Calculated properties

GGA-PBEsol gives In7GaP2As6 (space group Pmm2) a mean atomic volume of 26.8 A^3/atom.